DFT results

When rhombohedral LiGe3AsTe5 (R3m) is calculated with optB86b-vdW, the heat of formation is -0.20 eV per atom. We ran r²SCAN on cubic Ca19In8N7 (Fm-3m) and found that its heat of formation is -0.84 eV per atom. We ran r2SCAN0 on cubic Ba16O15Se (Im-3m) and found that its heat of formation is -2.68 eV per atom. We ran rev-vdW-DF2 on bcc sulphur hexafluoride (Im-3m) and found that its heat of formation is -1.78 eV per atom.